Ni2BeSi in Fm-3m
functional: r²SCAN
theoretical density: 6.55 g/cm^3
energy relative to competing phases: -26 meV per atom
energy of cohesion: 4.96 eV atom⁻¹
DOS(EF): 0.39 per eV per atom